| Compound | Space group | System | Functional | Remark | Result | expt. |
|---|---|---|---|---|---|---|
| wurtzite AlN | P63mc, no. 186 | Ir atom occupying an Al lattice site (Ir_Al), sublattice concentration 1/24 | r²SCAN50 | - | calculated largest eigenvalue gap in the neighborhood of the Fermi level 5.279 eV; calculated HOMO-LUMO energy gap ΔE_HL 5.279 eV; net spin magnetisation per cell 2 μ_B | undoped AlN (wurtzite, P63mc): band gap 6.2 eV (300 K, direct) |
| intermetallic ZrScIr3In2 | Pm, no. 6 | - | DFT (r2SCAN) | - | crystal density 11.94 g/cc; mean nearest-neighbor separation 2.732 Å; lattice parameter along the a axis 7.753 Å; b 4.557 Å; c-axis length 7.880 Å; lattice parameter β (conventional cell) 109.6 degrees | - |
| intermetallic PtAu3 | Pmm2, no. 25 | neutral C interstitial (C_i), 32-atom supercell | DFT (r2SCAN) | - | mean density of states in a window of roughly ±0.4 eV centred on E_F 0.369 states/eV per atom | - |
| Al | - | (10-11) slab, thickness of about 11 Å, with substitution of the outermost Al by Co | DFT-PBEsol | - | mean nearest-neighbor separation 2.429 Å; separation of the outermost nuclei along the surface normal 8.463 Å; substituent–host nearest-neighbor distance in the film 2.302 Å | - |
| ordered BaGaSn0.5Ge0.5Sb3 | Pm, no. 6 | - | GAM | - | mean density of states in a window of roughly ±0.4 eV centred on E_F 0.264 states/eV per atom | - |
| (3 1 1) body-centered cubic Ta surface | - | 5.4 Å thick layer | vdW-DF2 | - | mean density of states in a window of roughly ±0.2 eV centred on E_F 1.483 states/eV per atom | - |
| ordered Mg0.25Zn0.75S0.25Se0.75 | Cm, no. 8 | Sb atom occupying a Mg lattice site (Sb_Mg), sublattice concentration 1/4 | DFT (r2SCAN) | doubtful: the moment doesn't fit the electron count, so bands are partly filled on this k-mesh | net spin magnetisation per cell 0.778 μ_B; maximum local spin moment 0.267 μ_B | - |
| intermetallic TaNbAu | P4/nmm, no. 129 | - | optPBE-vdW | - | mean density of states in a window of roughly ±0.4 eV centred on E_F 0.731 states/eV per atom | - |
| intermetallic Ti4TaAl5 | P4/mmm, no. 123 | - | MACE-MPA-0 (machine-learned potential) | - | formation enthalpy -0.4 eV/atom | - |
| (1 0 1) intermetallic Hf5Fe4Pd surface | P4/mmm, no. 123 | 9.1 Å thick layer | DFT-PBEsol | - | WF 4.0 eV | - |
| TiSnTaS6 (titanium tin tantalum sulfide) | Cm, no. 8 | - | r²SCAN+rVV10+SOC | - | formation enthalpy -1.1 eV/atom | - |
| Cs2UO4 | I4/mmm | (100) surface, 4.4 Å film | hybrid DFT (HSE06) | - | calculated direct band gap 3.647 eV | - |
| ordered Ga0.75Al0.25Se0.75S0.25 | P3m1, no. 156 | - | r²SCAN+D3(BJ) | - | lattice parameter along the a axis 3.707 Å; c-axis length 32.04 Å | - |
| gamma′-Ni3Al | Pm-3m | Pb substituting for Ni, 1 in 24 | DFT-PBEsol | doubtful | net spin magnetisation per cell 1.314 μ_B | - |
| IrPd3Ni4Si8 (iridium palladium nickel silicide) | Cm, no. 8 | neutral C interstitial (C_i), 32-atom supercell | DFT (r2SCAN) | - | mean density of states in a window of roughly ±0.4 eV centred on E_F 0.285 states/eV per atom | - |
| SrLaAuGe (strontium lanthanum gold germanide) | F-43m, no. 216 | (1 1 0) slab, 7.9 Å thick layer | WC | - | WF 2.6 eV | - |
| NpCl4 (neptunium chloride) | I41/amd, no. 141 | - | DFT-PBEsol | - | lattice parameter along the a axis 8.187 Å; c-axis length 7.504 Å; crystal density 5.003 g/cc; mean nearest-neighbor separation 2.613 Å; smallest interatomic separation 2.613 Å | a = 8.27, c = 7.47 Å (tetragonal), density 4.92 g/cm³ (ThCl4 type, body-centred tetragonal, X-ray density, X-ray diffraction) |
| La3TiAlS7 | P63 | Cl substituting for S (site 3 of 3), 1 in 14 | r²SCAN+rVV10 | - | mean density of states in a window of roughly ±0.4 eV centred on E_F 0.104 states/eV per atom; spin polarization near the Fermi level 40.69 %; net spin magnetisation per cell 5 μ_B; maximum local spin moment 1.511 μ_B | - |
| CsGeBrI2 | P1, no. 1 | - | DFT-PBEsol | - | lattice parameter along the a axis 5.576 Å; b 5.834 Å; c-axis length 5.834 Å | - |
| Co3GaAl3 | R-3m | - | OFR2 | - | total magnetic moment per atom 0.1 μB/atom | - |
| In3Ga2As2Sb3 | I-4m2 | - | r²SCAN+rVV10 | - | volume per atom 30 Å3/atom | - |
| (10-11) intermetallic IrPd2Sn4 surface | R-3m, no. 166 | 10.8 Å thick layer | DFT-PBEsol | - | surface energy 1.0 J/m^2 | - |
| intermetallic Ca3Au8Sn3 | P-1, no. 2 | neutral vacancy on the Ca sublattice (V_Ca) (next to 12 Au and 4 Sn), 28-atom supercell | DFT (r2SCAN) | - | average outward relaxation of the first-neighbor shell around the defect 0.007 Å; largest host-atom relaxation distance 0.138 Å | - |
| (1 1 0) intermetallic Pd7Al3 surface | C2/m, no. 12 | 15.4 Å thick layer | DFT-PBEsol | - | mean density of states in a window of roughly ±0.2 eV centred on E_F 0.353 states/eV per atom | - |
| intermetallic Pd2In3 | - | (100) slab, thickness of about 11 Å, with substitution of the outermost In by Mg | DFT-PBEsol | - | calculated energy gap 0.0 eV | - |
| Mg5RhAg | P4/mmm | Ru substituting for Rh, 1 in 4 | SevenNet-l3i5 (machine-learned potential) | - | energy of substitution 1.3 eV | - |
| OsTe2 (osmium telluride) | Pnnm, no. 58 | (0 1 0) slab, 16.0 Å thick layer | DFT (r2SCAN) | - | mean nearest-neighbor separation 2.608 Å; extent of the slab's atomic coordinates along the surface normal 14.70 Å; smallest interatomic separation 2.508 Å | - |
| La3Ni2N3P2 | I4/mmm, no. 139 | - | SevenNet-0 (machine-learned potential) | without LO-TO splitting | maximum zone-center phonon frequency (no LO-TO splitting) 802 cm^-1 | - |
| CaZnP (calcium zinc phosphide) | C2/m, no. 12 | - | r²SCAN-L | doubtful: it includes the strain energy of another functional's geometry | formation enthalpy -0.9 eV/atom | - |
| ZrI2 (zirconium iodide) | - | neutral vacancy on the I sublattice (V_I) (site 2 of 2) in a sheet, 36-atom supercell | DFT-PBEsol | - | electron affinity χ 3.7 eV | - |
| FrTl2F7 | Cmmm | neutral Tl vacancy, 30-atom cell, from the pure elements | hybrid DFT (HSE06) | doubtful: it includes the strain energy of another functional's geometry | formation enthalpy 10.4 eV | - |
| KRbSn2SO2 | C2/m, no. 12 | - | DFT (LDA) | doubtful: it includes the strain energy of another functional's geometry | formation enthalpy -1.3 eV/atom | - |